First-principles data

Au₄PdEu (No. 160) by r2SCAN meta-GGA -> atomic volume 19.6 Å3/atom
ThRu2P2 (I4/mmm) by r2SCAN meta-GGA -> ρ 9.99 g/cc, E_coh 6.14 eV/atom, DOS at the Fermi level 0.488 per eV per atom